DFT results

optB88-vdW//rev-vdW-DF2 predicts that the reaction Si2H6* → SiH3SiH2* + H* on Si-terminated C54-TiSi2(111) precovered with 3.7 N(CH3)2 per nm² (1.36 nm² cell) (remark: the same calculation in rev-vdW-DF2 missed its lab check on clean surfaces' barriers; an adsorbed state may be short-lived; it may split as it lands; the layer rearranges into a higher form than its reference, and a lower one may exist; the barrier may be far too high, as the top wasn't joined to the reactant; no saddle, as the path falls straight to the products) has an Ea along the proposed path (from the adsorbed reactant) of 1.08 eV. optB88-vdW//rev-vdW-DF2 predicts that Ni(CH3CH(CH3)NCHCNCH(CH3)CH3)* → Ni* + CH3CH(CH3)NCHCNCH(CH3)CH3* on the Si-terminated NiSi2(111) surface (remark: the same calculation in rev-vdW-DF2 missed its lab check; no saddle, as the path falls straight to the products) has an Ea along the proposed path (from the adsorbed reactant) of 0.57 eV. RPBE//rev-vdW-DF2 predicts that the reaction Ru(acac)* → Ru* + acac* on Al-terminated RuAl(100) (acac: acetylacetonate) (remark: no saddle, and the path may rise further; the top lies below the separated reactants or products) has an Ea along the proposed path (from the adsorbed reactant) of 0.11 eV. RPBE//rev-vdW-DF2 predicts that the surface reaction MoBr4_ads → MoBr3_ads + Br_ads on Mo(110) with 5.3 × 10¹⁴ cm⁻² of preadsorbed Br (surface cell area 1.12 nm²) (remark: it may split as it lands; the barrier may be too high, as the path starts above the reactants' lowest state; no saddle, and the path may rise further) has an Ea along the proposed path (from the adsorbed reactant) of 0.37 eV. RPBE//rev-vdW-DF2 predicts that the reaction Mo(CO)6* → Mo(CO)5* + CO* on Si-terminated tetragonal MoSi2(112) precovered with 15.7 Si per nm² (surface cell area 1.65 nm²) (remark: the surface itself rearranges; the layer rearranges into a lower form than its reference; the barrier may be far too high, as the path may not begin at the reactant's lowest pose; the search may have missed a lower arrangement of the layer; the layer is metastable; the barrier may be far too high, as the top wasn't joined to the reactant; no saddle, as the path falls straight to the products) has an Ea along the proposed path (from the adsorbed reactant) of 0.93 eV and a maximum of the proposed path's energy profile (separately adsorbed products set to zero) of 0.58 eV. optB88-vdW//rev-vdW-DF2 gives the reaction SiF2CH3* → CH3* + SiF2* on Ni-terminated δ-Ni2Si(100) (axes b < a < c) (remark: the same calculation in rev-vdW-DF2 missed its lab check; no saddle was found on the path) an Ea along the proposed path (from the adsorbed reactant) of 0.55 eV. r2SCAN+rVV10//rev-vdW-DF2 gives the reaction Al(CH3CH(CH2)CH3)(Cp)* → Al(Cp)* + CH3CH(CH2)CH3* on Al-terminated γ-TiAl(110) (remark: the same calculation in rev-vdW-DF2 missed its lab check; no saddle, as the path falls straight to the products; the slab's lower magnetic state isn't used) an Ea along the proposed path (from the adsorbed reactant) of 0.05 eV. RPBE//rev-vdW-DF2 gives SiHF3_ads → SiF3_ads + H_ads on silicon-terminated TaSi2(10-12) (remark: no saddle, as the path falls straight to the products) an Ea along the proposed path (from the adsorbed reactant) of 0.39 eV and a barrier along the proposed path, relative to the gas-phase reactant of 0.46 eV.